Within LAK on r2SCAN geometries, an O atom (bonded to 2 Ga and 1 Zn; 2.42 Å from the defect) at interstitial H (charge -1; as H on metal; nearest metals Zn at 1.6 Å, Ga at 2.1 Å, Ga at 2.4 Å, Zn at 3.0 Å and Zn at 3.1 Å) in a-Ga-Zn-O (cation ratio Ga:Zn = 1:1) (remark: such values missed their lab check; a learned potential made the glass; usually not the lowest form at this charge) is found to have a NQCC C_Q for ¹⁷O of -4.21 MHz.
an N vacancy near the interface of Si3N4 on the polar faces of GaN (depth 1.8 Å in a-Si3N4 from interface 2 with the N face (000-1) of GaN, site with 3 Si neighbours) was studied in HSE06 hybrid DFT (remark: one site in one model; this method missed its lab check), where its defect level (+2/+1) above EV of a-Si3N4 equals 1.29 eV, its (+2/+1) charge transition level below the CBM of amorphous Si3N4 equals 3.16 eV, its ε(+1/-1) − E_VBM, GaN equals 2.38 eV, its conduction band minimum of GaN minus the (+1/-1) charge transition level equals 0.83 eV, its defect level (+1/-1) above EV of a-Si3N4 equals 2.05 eV and its (+1/-1) charge transition level below the CBM of amorphous Si3N4 equals 2.40 eV.
Within r2SCAN+rVV10 on rev-vdW-DF2 geometries, an ordered monolayer of the thiol C7H8S (R-SH → RS* + ½ H2, R = benzyl) on adsorbate-free TiN(100) (remark: not checked against measurements; a small difference, which magnifies errors) is found to have a differential reaction energy per molecule from 3.20 to 3.74 molecules/nm² (negative = favorable) of -1.7 eV and a differential reaction energy per molecule from 3.74 to 4.48 molecules/nm² (negative = favorable) of -1.4 eV.
Within r2SCAN meta-GGA, wurtzite ZnO with Ca on 25% of the cation sites ((0001) film at 0% biaxial strain, one quasi-random Zn36Ca12O48 cell, uniform polarization reversal through the layered hexagonal structure) (remark: the same calculation in r2SCAN+rVV10 missed its lab check; real films switch at far lower fields) is found to have an Ec (intrinsic, max. path slope, forward) of 20.3 MV/cm and an intrinsic coercive field for backward switching, from the steepest slope of the energy path of 19.8 MV/cm.
the reaction CH3CH2I* → C2H5* + I* on Ir(111) precovered with 4.8 I per nm² (1.03 nm² cell) was studied in harmonic transition-state theory on optB88-vdW//rev-vdW-DF2 (remark: the same calculation in rev-vdW-DF2 missed its lab check on clean surfaces' barriers; further bonds break past the saddle), where its log10 of the forward rate constant in s⁻¹ at 200 °C equals 9.9, its log10 of the forward rate constant in s⁻¹ at 300 °C equals 10.3, its log10 of the forward rate constant in s⁻¹ at 400 °C equals 10.7 and its 300 °C reverse rate constant per site at unit coverages, log10(k/s⁻¹) equals 5.5.
the reaction in which HF, acting with the H3O⁺ cation, splits the Ge–O bond of GeF3–OSi(OH)3 (a cluster model of germanium silicate) in water (associative mechanism, 3 additional explicit waters, preformed etchant complex at 1 mol/L) was studied in PBE0-D3(BJ)/SMD//B3LYP-D4 (remark: this method missed its lab check), where its Gibbs free energy of activation ΔG‡ at 25 °C for the greatest climb from the reactants or any previously reached minimum equals 33.7 kJ/mol and its lg(k/s⁻¹) per bond from Eyring theory at 25 °C and c(preassociated etchant) = 1 mol/L equals 6.9.
An H atom (neighbours In at 1.82 Å (which has 4 O), In at 1.94 Å (3 O); nearest O at 2.54 and 2.71 Å) at an O vacancy holding two H (charge 0; as two H on metals; the missing O was bonded to 3 In; nearest metals In at 1.8 Å, In at 2.3 Å, In at 2.4 Å, In at 3.1 Å and In at 3.3 Å) in a-In-Zn-O (cation ratio In:Zn = 5:1) was studied in r2SCAN meta-GGA (remark: such values missed their lab check, which had only other elements; a learned potential made the glass), where its ²H quadrupole coupling constant C_Q equals 0.069 MHz and its asymmetry parameter of the nuclear quadrupole interaction equals 0.15.
Within r2SCAN meta-GGA, an O atom (bonded to 3 In; 3.15 Å from the defect) at an O vacancy (charge +2; the missing O was bonded to 3 In; nearest metals In at 2.2 Å, In at 2.3 Å, In at 2.5 Å, In at 3.4 Å and In at 3.4 Å) in a-In-Ga-O (cation ratio In:Ga = 2:1) (remark: such values missed their lab check; a learned potential made the glass) is found to have a NQCC C_Q for ¹⁷O of -3.20 MHz and an asymmetry parameter of the nuclear quadrupole interaction of 0.55.
An ordered monolayer of the amine C10H6F17N (R-NH2 → RNH2*, R = 1H,1H,2H,2H-perfluorodecyl) on adsorbate-free AlN(10-10) (2.16 molecules/nm², 1 per cell) was studied in BEEF-vdW on rev-vdW-DF2 geometries (remark: this kind of calculation missed its lab check; such changes were mostly too negative; protons moved, so the layer isn't quite the equation's product), where its ΔΦ (vacuum level shift, no band bending) equals -0.80 eV.
Within HSE06 on r2SCAN geometries, an H atom (of a hydroxyl; nearest O at 0.977 and 1.91 Å; its O has Zn at 1.98 Å (which has 4 O), Zn at 2.07 Å (5 O), Zn at 2.40 Å (5 O)) at interstitial H (charge +1; as a hydroxyl; nearest metals Zn at 2.4 Å, Zn at 2.5 Å, Zn at 2.6 Å, Zn at 2.8 Å and Zn at 2.8 Å) in amorphous Ga-Zn oxide (Ga:Zn = 1:5) (remark: such values missed their lab check, which had only other elements; a learned potential made the glass) is found to have a ²H quadrupole coupling constant C_Q of 0.259 MHz and an asymmetry parameter of the nuclear quadrupole interaction of 0.03.
Within DD-PBE0 on HSE06 geometries, a B-on-N antisite defect in h-boron nitride (at the measured lattice, charge +1, spin 1/2, about C1 symmetry, nucleus: B with 2 N at 1.41 to 1.44 Å and 1 B at 1.83 Å, 1.83 Å from the atom with the most spin) (remark: the state is in doubt) is found to have an isotropic component of the boron-11 hyperfine interaction of 125 MHz, a dipolar hyperfine coupling T of ¹¹B (A∥ = a_iso + 2T) of 17.2 MHz, an e²qQ/h for ¹¹B of 3.63 MHz and a spin-up minus spin-down electron count in the atom's Voronoi cell of 0.198 electrons.
Within PBEsol ΔSCF on r2SCAN+rVV10 geometries, an O atom (in O2Ru; bonded to Ru, and to 3 W of the surface) of reacted RuO4 (split into O2Ru (on W) and 2 × O (on W)) on half-monolayer (2×1) phase of O in triply coordinated sites on W(110) (θ = 0.88 nm⁻²) (remark: not checked against measurements; other products may be lower) is found to have a ΔBE(O 1s) vs. O bonded to Ru in RuO4(g) (adsorbate-free surface work function Φ added) of -3.33 eV.